First-principles data

rev-vdW-DF2 predicts that PbSnO2S in P4/mmm (remark: doubtful) has a near-Fermi-level density of states (DOS, window half-width ≈ 0.2 eV) of 0.070 states/eV per atom.

TASK predicts that Cu2GaAlO4 in Pnnm (-4.5% biaxial strain in the (001) plane) has an electron band mass of 0.69 m_0.

MS2 predicts that a 2D form of ScAsSe2Te (on the lattice of ScSbSe2Te) (remark: doubtful) has a valence band maximum below the vacuum level of 5.00 eV.

PBE+U predicts that Pb2HfTiO6 in P4/mmm has a calculated electronic band gap of 2.24 eV.

MACE-MPA-0 (machine-learned potential) gives K2NbBiO6 in R3, no. 146 an atomic volume of 16.9 Å³/atom.

DFT-PBEsol gives CsPbBr3 in Pm-3m (on the lattice of CsPbI3) a mean nearest-neighbour distance of 3.389 angstrom and a Br-site bond length averaged over the 2 nearest neighbours of 3.130 angstrom.

PET-OMat-S (machine-learned potential) gives CoFePt3Ni3 in P-4m2 a bulk modulus B of 177 GPa.

DFT-PBE predicts that Dy4VGe3 in I4/mcm, no. 140 has a ΔHf of -0.65 eV/atom.

vdW-DF-cx gives BaSrTi2O6 in Pmm2 (remark: doubtful) a direction-averaged hole mass mh (harmonic mean) of 1.138 m_0.

PET-OMat-S (machine-learned potential) predicts that MnCu2Al Heusler alloy has a frequency of the lowest Γ-point optical mode (negative values denote imaginary frequencies) of 148.2 cm-1.

EAM (force field) gives CoAl2 in P-3m1, no. 164 (remark: doubtful: it relaxed to a cell whose proportions differ from the given one's by over 8%) a bulk modulus B of 94 GPa.

SevenNet-0 (machine-learned potential) gives MgCdZn2O4 in Cm, no. 8 an atomic volume of 13.4 Å³/atom.